Ba$_3$SrV$_2$O$_8$ [Amm2] by DFT-r2SCAN -> length of lattice vector a 5.596 Å, lattice parameter b 5.557 Å, c-axis length 13.10 Å, density 5.949 g/cm^3, mean NN distance 2.157 Å
Co [Fm-3m] by DFT-PBEsol -> length of lattice vector a 3.470 Å, density 9.368 g/cm^3, mean NN distance 2.454 Å, shortest Co–neighbor distance in the first coordination shell 2.454 Å, longest Co–neighbour distance in the first coordination sphere 2.454 Å [experiment: a = 3.561 Å (cubic), density = 8.8 g/cm³ (fcc, 298 K)]